First-principles data

GaAl4P5 (#160) | PBE+D4 | computed band-gap energy 1.64 eV